Simulation summary

[PBEsol on r²SCAN geometries] Nb (Im-3m, cubic), Cd on a lattice site (remark: not checked against measurements): solution energy (against bulk Cd) = 0.33 eV
[r²SCAN+rVV10 on rescaled r²SCAN geometries] AlMo3 (Pm-3n, cubic), bound P–vacancy pair, with the vacancy on the Mo site,, P coordinated by 11 Mo and 1 Al, one Al displaced from its site onto the Mo sublattice, vacancy formation energy included, P from PH3 with H2 as by-product, removed Mo referenced to elemental Mo (remark: not checked against measurements): solution energy (without zero-point energy) = 0.67 eV, solution energy (with zero-point energy from r2SCAN) = 0.47 eV
[DD-PBE0 on r²SCAN geometries] an extra Ni atom in hydrogenated amorphous carbon (a-C:H) with 36% H, charge -1, Fermi level at mid-gap, mean over cells' lowest sites (remark: not checked against measurements; the glass is a bond-switching model): solution energy (against a free Ni atom) = -1.03 eV
[optB86b-vdW on r²SCAN geometries] MoN (Pnma, orthorhombic), Ca dopant on a Mo site, rich limits from the elemental reference phases or the onset of spontaneous vacancy formation, neglecting secondary compound phases (remark: not checked against measurements; the perfect host can distort, which makes this less sure): solution energy (Mo-rich, Ca from bulk Ca) = -0.24 eV, solution energy (N-rich, Ca from bulk Ca) = -1.31 eV
[optB86b-vdW on r²SCAN geometries] Ti (P63/mmc), Sc on Ti's site (remark: not checked against measurements): solution energy (against bulk Sc) = 0.23 eV
[PBEsol on r²SCAN geometries] Ti2AlC (P63/mmc), interstitial Pd (remark: not checked against measurements): solution energy (against bulk Pd) = -0.18 eV
[r2SCAN meta-GGA] AlTa2C (P6_3/mmc, hexagonal), Na dopant on a Ta site (remark: not checked against measurements): solution energy (against bulk Na and bulk Ta) = 2.99 eV
[r2SCAN meta-GGA] TiC (Fm-3m, cubic), S in an interstitial position, most stable, S-for-C kick-out, S surrounded by 6 Ti, host C relaxed off lattice sites, μ_S from H2S with loss of H2 (remark: not checked against measurements; the lowest interstitial has a host atom off its site, which may take a high barrier to reach; in the undisturbed crystal it would dissolve less, bind to vacancies much more strongly and perhaps move faster): solution energy (without zero-point energy) = 3.28 eV, solution energy (with zero-point energy) = 3.22 eV
[PBEsol on r²SCAN geometries] Al3Sc (Pm-3m), Y on Sc's site (remark: not checked against measurements): solution energy (against bulk Y and bulk Sc) = 0.23 eV
[optB86b-vdW on r²SCAN geometries] Mo2N (I4_1/amd, tetragonal), Na dopant on a Mo site (remark: not checked against measurements; the host's order may not be its lowest; the perfect host can distort, which makes this less sure; may not be converged with the cell's size): solution energy (against bulk Na and bulk Mo) = 0.49 eV
[r2SCAN meta-GGA] NbB2 (P6/mmm, hexagonal), Ag in an interstitial position (remark: not checked against measurements; the ideal crystal is unstable in this method; it pushes an atom of B off its site): solution energy (against bulk Ag) = 9.47 eV
[r2SCAN meta-GGA] HfB2 (P6/mmm, hexagonal), bound C–vacancy pair, with the vacancy on the B site,, C with 3 neighboring B, incl. vacancy formation, μ_C from CH4 with H2 released, μ_B from pure B (remark: not checked against measurements): solution energy (without zero-point energy) = 3.42 eV, solution energy (with zero-point energy) = 2.85 eV
[PBEsol on r²SCAN geometries] NiSi (Pnma, orthorhombic), La dopant on a Si site (remark: not checked against measurements; may not be converged with the cell's size): solution energy (against bulk La and bulk Si) = 2.78 eV
[r2SCAN meta-GGA] ZrC (Fm-3m, cubic), Fe dopant on a Zr site (remark: not checked against measurements): solution energy (against bulk Fe and bulk Zr) = 5.23 eV
[optB86b-vdW on r²SCAN geometries] IrSi (Pnma, orthorhombic), La dopant on an Ir site (remark: not checked against measurements): solution energy (against bulk La and bulk Ir) = 2.52 eV
[rev-vdW-DF2 on r²SCAN+rVV10 geometries] amorphous-phase Sc2O3, one Ne atom, most stable location in one simulation box, center-to-nearest-atom distance in undisturbed glass: 2.08 Å, shortest contact: Ne···O 2.56 Å (remark: not checked against measurements; a learned potential made the glass; bonds of the glass change): solution energy (from the free gas, negative if bound) = 0.44 eV
[PBEsol on rescaled r²SCAN geometries] AlTiN2 (I4_1/amd, tetragonal), bound I–vacancy pair, with the vacancy on the N site,, I adjacent to 3 Al, 3 Ti, 10 N (vacancy creation included, I2(g) reservoir, removed N to the pure element) (remark: not checked against measurements; the small cell strains the trapped impurity, raising its energy): solution energy (without zero-point energy) = 11.72 eV, solution energy (with zero-point energy from r2SCAN) = 11.76 eV
[r²SCAN+rVV10 on rescaled r²SCAN geometries] NbC (Fm-3m, cubic), bound B–vacancy pair, with the vacancy on the Nb site,, B–C coordination number 3, E_f(V_Nb) included, reference states: rhombohedral α-B and elemental Nb (remark: not checked against measurements; the defect's cell may have distorted, which slightly raises its energy): solution energy (without zero-point energy) = 4.66 eV
[r2SCAN meta-GGA] MoSi2 (I4/mmm), interstitial H, most stable site, H next to 2 Si and 2 Mo, H taken from H2 gas (remark: not checked against measurements): solution energy (without zero-point energy) = 1.23 eV, solution energy (with zero-point energy) = 1.31 eV
[PBEsol on rescaled r²SCAN geometries] NbSi2 (P6_222, hexagonal), bound H–vacancy pair, with the vacancy on the Nb site,, H coordinated by 2 Si and 1 Nb, vacancy formation energy included, H referenced to H2 gas and removed Nb to elemental Nb (remark: not checked against measurements): solution energy (without zero-point energy) = 3.98 eV, solution energy (with zero-point energy from r2SCAN) = 4.03 eV
[DD-PBE0 on r²SCAN geometries] an extra Mn atom in amorphous InGaZnO4, charge +4, Fermi level at mid-gap, mean over cells' lowest sites (remark: not checked against measurements; a learned potential made the glass): solution energy (against a free Mn atom) = -6.50 eV
[PBEsol on r²SCAN geometries] W (Pm-3n, cubic), Hf on a lattice site, lowest-energy inequivalent site (remark: not checked against measurements): solution energy (against bulk Hf) = 0.11 eV
[r2SCAN meta-GGA] La interstitial in a-Y2Si2O7, q = +1, midgap Fermi level, mean over the most stable site in each supercell (remark: not checked against measurements; a learned potential made the glass): solution energy (against bulk La) = -2.54 eV, solution energy (against a free La atom) = -6.46 eV
[r2SCAN meta-GGA] TiN (Fm-3m, cubic), Be dopant on a Ti site, rich limits from the elemental reference phases or the onset of spontaneous vacancy formation, neglecting secondary compound phases (remark: not checked against measurements): solution energy (Ti-rich, Be from bulk Be) = 1.75 eV, solution energy (N-rich, Be from bulk Be) = -0.47 eV